With r2SCAN+rVV10, we obtain for CaLaN (P4/nmm, tetragonal) a minimum calcium–nitrogen bond distance d_min of 2.45 Å and a minimum lanthanum–nitrogen bond distance d_min of 2.48 Å.
Calculations on V₆RuGe (Pm3̄, cubic) with r2SCAN yield a NN V–V separation of 2.34 Å, a minimum vanadium–ruthenium bond distance d_min of 2.64 Å and a minimum vanadium–germanium bond distance d_min of 2.65 Å.
Calculations on LaAuTe2 (Pm) with r2SCAN+rVV10 yield a minimum gold–tellurium bond distance d_min of 2.65 Å and a minimum lanthanum–tellurium bond distance d_min of 3.33 Å.
With r2SCAN+rVV10, we obtain for In₂I₂Br (P1, triclinic) a minimum indium–bromine bond distance d_min of 2.56 Å and a minimum indium–iodine bond distance d_min of 2.73 Å.